Simulation summary

With ensemble Monte Carlo (on r²SCAN's valleys corrected by HSE06, with an input set by hand), we obtain for tetragonal In5AsP4 [I-4] (bands: hse06, direction: fastest, kelvin: 300, field: 100, length: 50, height: 0.57) (remark: with an input chosen by hand) a mean velocity of electrons over their first 50 nm at 100 kV/cm of 5.36 10⁷ cm/s and an electron mobility along the field by Monte Carlo of 6200 cm²/(V s).